{"formula": "Y₂Ni₂Al₃Ga", "sg": "Cm, no. 8", "xc": "LDA", "remark": "doubtful: it includes the strain energy of another functional's geometry", "formation energy referenced to the Cmcm phases of YNiGa₂ and YNiAl₂ [meV per atom]": -1.600}